Nb₂Mo₃ (space group C2/m) was studied in DFT (PBEsol), where its mean density of states in a window of roughly ±0.2 eV centred on EF equals 0.559 states/eV per atom, its G_VRH equals 95.77 GPa, its Hill Young's modulus EH equals 253.7 GPa, its ν (Hill average) equals 0.324, its isotropic aggregate VP equals 6.139 km s⁻¹ and its transverse sound velocity vt of the polycrystalline aggregate equals 3.130 km s⁻¹.
MgHgO2 (space group R-3m) (at 16 GPa) was studied in DFT (PBEsol), where its calculated minimum direct energy gap equals 2.081 eV.